Computed values

bare W(110) versus amorphous SiO2 with 4.1 OH per nm², initial uptake of dichlorobis(cyclopentadienyl)hafnium after the inhibitor aniline (100 Pa; a full layer wherever it stays), precursor at 10 Pa / transition-state theory on r2SCAN+rVV10 (no better than guessing on published processes) (remark: this method missed its lab check on sticking probabilities; first steps on ideal surfaces, not a film's selectivity; one patch of a glass that a learned potential made; the reference surface relaxed to a lower form; the slab has a lower form; this approach missed its lab check on selectivity; uptake on SiO2 may be too low; uptake on W(110) may be too high) / log10 of the uptake rate on W(110) over that on SiO2 (250 °C) 2.7 / log10 of the uptake rate on W(110) over that on SiO2 (350 °C) 2.7